ZrHfO4 in Pc, monoclinic, complex of Hf-site Sc and an O monovacancy, on the O site with 2 Hf + 1 Zr neighbours at a mean 2.11 Å, net spin 1 μB at charge 0 and 0 μB at charge -1, in a metastable form at charge -1 | DFT-HSE06 | E(-1/0) - E_VBM: 4.47 eV | E_CBM - E(-1/0): 1.15 eV
Zn4SeS3 in P-43m, interstitial Si, an ordered alloy | G0W0 from r2SCAN + r2SCAN relaxation energies (remark: a lower state may be missing; an unsure finite-size correction; the host's gap may be too narrow; the guest may have taken a host atom's site; not converged with the cell's size; not checked against measurements) | E(+2/+4) - E_VBM: 1.16 eV
an extra Ga atom in amorphous Y2O3, mean over cells' lowest sites | DFT-r2SCAN (remark: not checked against measurements; a learned potential made the glass) | E(0/+1) - E_VBM: 3.60 eV
cristobalite-like GeSe2 in I-42d, tetragonal, Pt interstitial defect | DD-RSH-CAM (remark: a lower state may be missing; spin-orbit coupling matters here, and is left out; less sure for a partly filled d or f shell; this method missed its lab check) | E(+1/+2) - E_VBM: 0.40 eV | E_CBM - E(+1/+2): 2.45 eV | E(0/+1) - E_VBM: 1.02 eV | E_CBM - E(0/+1): 1.83 eV | E(-2/0) - E_VBM: 2.16 eV | E_CBM - E(-2/0): 0.69 eV
excess Ag atom in non-crystalline Zn2SiO4, mean over cells' lowest sites | HSE06 on r2SCAN geometries (remark: not checked against measurements; a learned potential made the glass; a charge between them is left out, as it didn't stay on the guest) | E(-1/+1) - E_VBM: 3.67 eV
wurtzite AlN in P63mc, S on N's site next to a vacancy of Al, in its lowest form at each charge | DD-r2SCAN (remark: not checked against measurements) | E(-1/0) - E_VBM: 2.64 eV | rate of change with pressure of ET − EV for the (0/-1) level: 2 meV/GPa | pressure coefficient of the depth of the (0/-1) charge transition level below the conduction band edge: 42 meV/GPa
added Ag atom in a-SiOCN (11% H), mean over cells' lowest sites | r2SCAN+rVV10 on r2SCAN geometries (remark: not checked against measurements; the glass is a bond-switching model) | E(-1/+1) - E_VBM: 2.48 eV
4H-SiC in P63mc, Ga on Si's site next to vanadium (V, which isn't a vacancy) on Si's site, on the hexagonal site of Si and the quasi-cubic site of Si, net spin 0 μB at charge 0 and 1 μB at charge -1 | DD-r2SCAN | E(-1/0) - E_VBM: 1.68 eV | E_CBM - E(-1/0): 1.82 eV